First-principles data

When an inhibitor layer of phenylphosphonic acid (bound by PhPO3H2 → PC6H6O3* + ½ H2) on clean Ru(0001) (1.57 nm² supercell, coverage of 0.6 molecules/nm²) is calculated with r2SCAN+rVV10, the mean interatomic distance of the O-Ru bonds to the surface is 2.11 Å, the mean interatomic distance of the C-Ru bonds to the surface is 2.14 Å, the average Bader partial charge of the largest surface-bound fragment of a molecule is -1.09 e and the dipole moment change per cell with respect to the uninhibited surface (positive end outward = positive) is 0.63 e Å.